First-principles data

| formula | symmetry | system | method | Seebeck coefficient with 10¹⁹ electrons per cm³ at 900 K by AMSET [μV/K] | peak power factor with electrons at 900 K by AMSET [μW/(cm K²)] | peak power factor with electrons at 900 K by AMSET along the best axis [μW/(cm K²)] | ratio of the best axis's peak power factor with electrons at 900 K by AMSET to the worst axis's at that doping | peak figure of merit with electrons at 900 K for an assumed lattice |
|---|---|---|---|---|---|---|---|---|
| Mo2SbAs3O12 | Pm | temperature: 900, bands: hse06, carriers: electrons, doping: 19 | AMSET without the carriers' screening of phonons (r2SCAN's bands fitted to HSE06's, without spin-orbit coupling) | -501 | 2.6 | 4.5 | 158.0 | 0.21 |